Calculated properties

Compound  Symmetry  System  Functional  Result
Pt3Ni3GeSi2  I-4m2  -  PET-OMat-S (machine-learned potential)  arithmetic mean of the Voigt and Reuss shear moduli 48.97 GPa; VRH Young's modulus 134.3 GPa; elastic stiffness coefficient c11 224.0 GPa; elastic stiffness coefficient c12 159.3 GPa; elastic stiffness coefficient c13 148.7 GPa; elastic stiffness coefficient c33 203.5 GPa
WMoS4  -  2D sheet, +1% biaxial strain in its plane  DFT-PBE  reciprocal of the direction-averaged inverse hole effective mass 2.258 mₑ; E(ε) − E(0) 2.808 meV atom⁻¹; mean in-plane stress (σ_xx + σ_yy)/2 (negative in compression) 1.635 N/m
Ba2OI2  Cmmm  -  DFT-PBE  relative permittivity ε_r (electronic contribution, averaged over directions) 4.190
Hg5SeTe4  Cm  -0.5% biaxial strain in the (001) plane  PET-OMat-S+D3(BJ) (machine-learned potential)  average volume per atom 33.9 Å³ per atom